TiSnPtS$_{6}$ (#146), ultrathin sheet, 2 layers by mTASK => electron band mass 1.20 m₀
InAsS2Se2 (C2) by PBEsol => electron band mass 0.61 m₀